First-principles data

compound, symmetry, case, method, remark, result
titanium molybdenum carbide (Ti2MoC3), "Pnma, No. 62", "(001) face, terminated by a half-occupied layer of Ti2C2, with Mo beneath", r2SCAN, -, work function 3.4 eV
Rb2Sb2Se3S, "P1, No. 1", "N atom occupying a Se lattice site, site at 0.8 0.63 0.46, multiplicity 1, Wyckoff letter a", r2SCAN+rVV10 with HSE06 band edges, further charges may be stable, transition level above valence band (0/-1) 0.88 eV; transition level below conduction band (0/-1) 1.26 eV
YWB4, Pbam, "(211) surface, ending in YWB4 over YWB4", r2SCAN, -, tensile surface stress averaged over directions 2.3 N/m
CuLa3SiSe7, "P63, No. 173", "Mg atom occupying a Cu lattice site, at the chemical potential limit most favorable to the defect", r2SCAN+rVV10 with HSE06 band edges, further charges may be stable, formation energy with Fermi level at valence band top (charge +1) -0.78 eV; formation energy with Fermi level at valence band top (charge 0) 1.46 eV
RuxGe1−xO2 (x = 0.25), "P42/mnm, No. 136", random mixed crystal, r2SCAN, -, volume 10 Å³ per atom
C10H15CaNO9P2, P-1, "(010) surface, ending in 2 H (out of 3 H) over O, H, H (out of 3 H), H2O2, H, C2H and C4HO4", r2SCAN+rVV10, -, surface energy 0.3 J/m²
ordered Mg0.5Hg0.5Te, "I-42d, No. 122", Hg-site vacancy, r2SCAN+rVV10 with HSE06 band edges, further charges may be stable, zero phonon line (electron capture at charge -1) 0.96 eV; relaxation energy (electron capture at charge -1) 0.41 eV; mean phonon energy (electron capture at charge -1) 17 meV; lower bound on the Huang Rhys factor (electron capture at charge -1) 24.0; classical barrier to nonradiative capture (electron capture at charge -1) 0.18 eV; emission peak if radiative (electron capture at charge -1) 0.55 eV
Pb9O4Br10, "P4/n, No. 85", "(001) face, terminated by a half-occupied layer of Br, with 5 Br beneath", r2SCAN+rVV10, -, outer atoms move out from slab middle (Br) -0.20 Å